Calculated properties

Formula & Symmetry & System & Functional & Remark & Result \\
\hline
Ru substituting for Si at the (112)[1-10] symmetric tilt grain boundary in C11b MoSi2 & - & substituting for Si on the boundary plane, one solute atom per 0.82 nm² & DFT-r2SCAN & not checked against measurements; the solute relaxes over 1 Å off that site & segregation energy E$_{seg}$ (zero: solute substituting in bulk MoSi$_{2}$, negative: bound) -2.69 eV \\
iPrNH2 adsorbed on α-cristobalite SiO2(101) with 4.9 single silanols per nm² & - & coverage 0.61 per nm², intact & HSE06-D3//r2SCAN+rVV10 & the same calculation in r2SCAN+rVV10 missed its lab check & energy of adsorption, negative when adsorption is favorable -1.01 eV \\
Ir vacancy on the Si-terminated (011) surface of MnP-type IrSi & - & ideal cut, lowest-energy termination & r2SCAN + transition-state theory with r2SCAN vibrations & this method missed its lab check on pure metals' adatoms; the perfect crystal would probably distort at 0 K; a lower path may exist; the crystal distorts easily, so it may depend on the cell; may not be converged with the cell's size & log10 of the mass-transfer surface diffusivity δ$_{s}$·D$_{s}$ in cm^3/s along [100] at 100 °C, stoichiometric composition -58.3; log10 of the mass-transfer surface diffusivity δ$_{s}$·D$_{s}$ in cm^3/s along [100] at 300 °C, stoichiometric composition -40.8; log10 of the mass-transfer surface diffusivity δ$_{s}$·D$_{s}$ in cm^3/s along [100] at 400 °C, stoichiometric composition -35.9 \\
sinoite (disilicon dinitride oxide) & - & B atom occupying a Si lattice site paired with an O antisite on the N site, charge 0, atom: O with 2 Si at 1.64 to 1.65 Å, part of the defect & HSE06 ΔSCF on r2SCAN geometries & such values missed their lab check & O 1s core-level shift (CLS) referenced to the ideal bulk crystal 0.39 eV \\
pristine am-InGaZnO$_{4}$ surface & - & surface In atom (bonded to 4 O; 0.7 Å below the adsorbate-free surface's top heavy atom) beside reacted GaEt3 (split into C4H10Ga (on O) and C2H5 (on Ga)), coverage 0.86 per nm² & PBEsol ΔSCF on r2SCAN+rVV10 geometries & its lab check passed, but had no case like this; one small patch, and a learned potential made the glass; other products may be lower & In 3d5/2 CLS relative to the substrate component 0.32 eV \\
near-interface Si dangling bond with three O back-bonds at SiO$_{2}$/Si-strained Si$_{0.75}$Ge$_{0.25}$(110) & - & 4.3 Å into the amorphous SiO2 from interface 2, total charge 0, reaction: Si• + H2O → Si-OH + H & HISS & one path at one site in one model; an end point may not be fully relaxed; not checked against measurements & activation energy of the forward reaction 0.32 eV; reverse barrier 1.04 eV; energy difference between final and initial states, E$_{f}$ − E$_{i}$ -0.73 eV \\
amorphous Al$_{2}$O$_{3}$ surface with an OH density of 7.2 nm⁻² & - & tricarbonyl(trimethylenemethane)ruthenium adsorbed on a full inhibitor layer of acetic acid (bound by AcOH + OH* → C2H3O2* + H2O; 5.4 per nm²), less one molecule per cell,, 1.11 nm² cell, gas at 10 Pa & transition-state theory on rev-vdW-DF2//r2SCAN+rVV10 & not checked against measurements; one patch of a glass that a learned potential made; the reference layer relaxed to a lower form; the slab has a lower form; with estimated vibrations & log10 of the equilibrium fractional coverage of the molecular (non-dissociated) precursor state at 250 °C, ignoring its reactions -9.8 \\
isolated N adatom on clean β-Mo$_{2}$N(001) & - & - & rev-vdW-DF2 & - & shortest adatom–Mo bond length at the saddle point of the hop with the lowest activation energy 1.70 Å; transition-state height above the clean surface's topmost atom, for the lowest-barrier hop 1.55 Å; Bader charge at the saddle point of the lowest-barrier hop -0.90 e; absolute Hirshfeld spin moment of the adatom at the saddle point of the easiest hop 0.00 μB \\
3C-carborundum & F-43m, no. 216 & N atom occupying a C lattice site paired with a missing C atom, in its lowest form at each charge & DFT-HSE06 & not checked against measurements & (0/+) level relative to the valence band maximum 1.96 eV; pressure coefficient of the energy separation from the VBM up to the (+1/0) level 15 meV/GPa; pressure coefficient of the (+1/0) transition level relative to the conduction band, as depth below the CBM -17 meV/GPa \\
unimolecular decomposition YCl$_{2}$(NCO)⁻ → Cl + YCl(NCO)⁻ in vacuum & - & - & ωB97M-V//ωB97X-D3(BJ) & not checked against measurements & energy change on dissociation at 0 K 5.24 eV \\
the gas-phase dissociation AlMe3(OH2) → AlMe3 + H2O & - & - & CCSD(T)//ωB97X-D3(BJ) & not checked against measurements & ΔE$_{diss}$(0 K) 0.66 eV \\
monoclinic HfO$_{2}$(001), hydroxylated, with 7.6 bridging OH groups per square nanometre & - & etch step *Hf + *OH + HF(g) → *Hf-F + H2O(g) (HF turning OH into H2O), 1.06 nm² cell & HSE06-D3(BJ)//r2SCAN+rVV10 & not checked against measurements; a better way to the gas may need less; the barrier may be largely the molecule's release from another site & overall energy barrier, desorption included (largest energy rise from any state to any later state) 0.60 eV \\
the gas-phase reaction Al(iPr-amd)Cl2 → Al(CH3CH(CH3)NC(CH3)NCHCH3)Cl2 + CH3 & - & iPr-amd: N,N'-diisopropylacetamidinate & rev-vdW-DF2//PBE0-D3(BJ) & not checked against measurements & reaction enthalpy at 298 K 305.2 kJ mol⁻¹ \\
amorphous In-Ga mixed oxide with a molar In-to-Ga ratio of 2:1 & - & O atom (of a hydroxyl; neighbours In at 2.17 Å (which has 6 O), In at 2.21 Å (6 O), In at 2.34 Å (6 O); H at 1.007 Å; 1.01 Å from the defect) at interstitial H (charge -1; as a hydroxyl; nearest metals In at 2.4 Å, In at 2.6 Å, In at 2.7 Å, In at 2.8 Å and Ga at 3.1 Å) & LAK on r2SCAN geometries & such values missed their lab check; a learned potential made the glass; metals trap two of the electrons, and in HSE06 such forms are almost never as stable as charge +1 & ¹⁷O quadrupole coupling constant (C_Q) -4.08 MHz; asymmetry parameter η of the electric field gradient tensor 0.61 \\
bare (001)-oriented monoclinic WO$_{3}$ surface & - & ordered monolayer of the thiol C8H18S (R-SH → RS* + H*, R = octyl, H* on a surface anion) & rev-vdW-DF2 & not checked against measurements; a small difference, which magnifies errors; at one density or more, protons moved, so the layer isn't quite the equation's product & differential reaction energy per molecule from 1.84 to 3.69 molecules/nm² (negative = favorable) -1.6 eV \\
polar o-phase of ZrO$_{2}$ (Pca2₁) & - & clamped to the polar phase's (001) plane at -3% biaxial strain, in its own lowest orientation & r2SCAN+rVV10 & - & average Bader charge of Zr 2.69 e; average Bader charge of O -1.34 e \\
3.12 cat.% Al + 3.12 cat.% Y co-doped tetragonal Hf$_{0.5}$Zr$_{0.5}$O$_{2}$ (P42/nmc) with compensating O vacancies on 1.56% of O sites & - & stress-free, one quasi-random Hf15Zr15AlYO63 cell & r2SCAN+rVV10 & the tetragonal cell is distorted, and is tetragonal only on average & density (ρ) 8.048 g/cc; effective polar vibrational mode frequency 211 cm^-1 \\
reaction Rh(C2H4)2(Cp)* → Rh(C2H4)(Cp)* + C2H4* on Rh(111) precovered with 3.8 NH per nm² & - & 1.57 nm² cell & harmonic transition-state theory on r2SCAN+rVV10//rev-vdW-DF2 & the same calculation in rev-vdW-DF2 missed its lab check on clean surfaces' barriers; only an estimate, as no saddle converged; the slab's lower magnetic state isn't used; may be too fast, as any rise to the separated fragments isn't counted & log10(k$_{f}$/s⁻¹) at 200 °C 2.5; log10(k$_{f}$/s⁻¹) at 300 °C 4.7; log10(k$_{f}$/s⁻¹) at 400 °C 6.3 \\
wurtzite GaN alloyed with Sc at 45.8% of the cation sites & - & stress-free, one quasi-random Ga26Sc22N48 cell & DFT-HSE06 & the same calculation in r2SCAN+rVV10 missed its lab check & optical dielectric constant normal to the c-axis 5.43; out-of-plane optical dielectric constant (parallel to c) 5.61 \\
Ir(111), with a quarter layer of O in fcc hollows (2×2) & - & surface Ir atom (bonded to 9 Ir, and to O of the adsorbate; 1.2 Å below the adsorbate-free surface's top heavy atom; one of 2 alike) beside reacted EtCOOH (split into C3H5O (on Ir and O) and OH (on Ir)), coverage 0.98 per nm² & r2SCAN on r2SCAN+rVV10 geometries & other products may be lower & ground-state Bader charge of Ir 0.28 e; Q$_{Bader}$ of Ir (final state, incl. core-hole charge) 0.10 e; spread of the Ir 4f7/2 initial-state shifts across like atoms (highest minus lowest) 0.09 eV \\
interstitial Al atom in porous organosilicate glass (SiCOH) with two methyls per three Si atoms & - & charge 0, mean over cells' lowest sites & DD-PBE0 on r2SCAN geometries & not checked against measurements; the glass is a bond-switching model & solution energy relative to a free aluminum atom -1.14 eV \\
pristine CaO(100) surface & - & reaction Ca* + Al(CH3)3(g) → [1 Al in Ca's place, with 1 CH3 adsorbed]* + Ca(CH3)2(g) at a top Ca atom (originally bonded to 5 O), 1.37 nm² cell & r2SCAN+rVV10 & not checked against measurements & reaction energy for the conversion step 2.73 eV \\
the gas-phase reaction Sc(OMe)3 + NH3 → Sc(NH2)(OMe)2 + MeOH & - & - & PBE0-D3(BJ) & - & imaginary frequency of the transition state (absolute value) 470 cm^-1; N···H separation in the TS structure for the bond undergoing scission 1.473 Å; Sc···O separation in the TS structure for the bond undergoing scission 2.146 Å; d$_{TS}$(O-H), forming bond 1.104 Å; d$_{TS}$(Sc-N), forming bond 2.139 Å \\
the gas-phase ion-pair formation e⁻ + GaBr3(NHMe2) → GaBr2(NHMe2)⁺ + Br⁻ + e⁻ & - & - & B2GP-PLYP-D3(BJ)//ωB97X-D3(BJ) & not checked against measurements & thermodynamic threshold energy at 0 K 6.90 eV \\